[DFT (PBE)] HfMn5As4 [Cm] (remark: doubtful: it includes the strain energy of another functional's geometry): E_mix (ref. Mn3As2 and Hf3As2, both C2/m) = -35.86 meV/atom